Calculated properties

| Crystal | Symmetry | Method | Conduction-band effective mass [m_0] |
|---|---|---|---|
| LiTiPdTl | F-43m | HSE06 hybrid DFT | 1.23 |